Q: What does ωB97M(2) with measured sublimation enthalpies and rev-vdW-DF2's formation energy of the solid give for the reaction 5 Ti(N(CH3)2)2Cl2(g) + 3 SiCl4(g) + 6 H2(g) → Ti5Si3(s) + 10 CH3NCH2(g) + 22 HCl(g) (remark: the same calculation in ωB97M-V missed its lab check)?
A: The ΔH_298K for the reaction is 30.06 eV.

Task: estimate the CCSD(T) with measured sublimation enthalpies result for the reaction MoO2I2(g) + 2 N2H4(g) → Mo(s) + 2 H2(g) + I2(g) + 2 N2(g) + 2 H2O(g).
Answer: ΔH_298K for the reaction -2.29 eV

Q: What does CCSD(T) with measured sublimation enthalpies give for the reaction Ni(Me-amd)2(g) + 2/5 (CH3)3CNH2(g) → Ni(s) + 16/5 CH3NHCHCH2(g) + 3/5 N2(g) (Me-amd: N,N'-dimethylacetamidinate)?
A: The ΔH_298K for the reaction is 1.18 eV.